compound, space group, theory, result
orthorhombic Ag3 Al5 Ba2, "Ibam, no. 72", DFT-r2SCAN, elastic constant (C44) 39.1 GPa; elastic constant (C55) 31.9 GPa; elastic constant (C66) 36.0 GPa
monoclinic In4 Ir1 S2, "C2/m, no. 12", r2SCAN+rVV10, elastic constant (C46) -0.8 GPa
Hg3ZrSe2Cl6, P21/c, r2SCAN+rVV10, elastic constant (C44) 11.5 GPa; elastic constant (C55) 12.2 GPa; elastic constant (C66) 14.2 GPa; elastic constant (C15) -3.0 GPa; elastic constant (C25) -9.6 GPa; elastic constant (C35) 4.0 GPa
monoclinic V2 W5, "C2/m, no. 12", DFT-r2SCAN, elastic constant (C44) 104 GPa; elastic constant (C55) 116 GPa; elastic constant (C66) 104 GPa; elastic constant (C15) -23.9 GPa; elastic constant (C25) -1.2 GPa; elastic constant (C35) 22.4 GPa
monoclinic Ca6 N1 Pt2, "P2₁/c, no. 14", DFT-r2SCAN, elastic constant (C11) 65.2 GPa; elastic constant (C12) 31.8 GPa; elastic constant (C13) 25.9 GPa; elastic constant (C22) 68.6 GPa; elastic constant (C23) 37.9 GPa; elastic constant (C33) 59.7 GPa
tetragonal B2 Nb2 Ta1, "P4/mbm, no. 127", DFT-r2SCAN, elastic constant (C11) 528 GPa; elastic constant (C12) 111 GPa; elastic constant (C13) 138 GPa; elastic constant (C33) 464 GPa; elastic constant (C44) 198 GPa; elastic constant (C66) 162 GPa
monoclinic S6 Sb1 Tl3 Y2, "C2/m, no. 12", r2SCAN+rVV10, elastic constant (C46) 13.5 GPa
orthorhombic In2 O8 Sn1 Te1, "Cmmm, no. 65", DFT-r2SCAN, elastic constant (C44) 62.8 GPa; elastic constant (C55) 103 GPa; elastic constant (C66) 31.1 GPa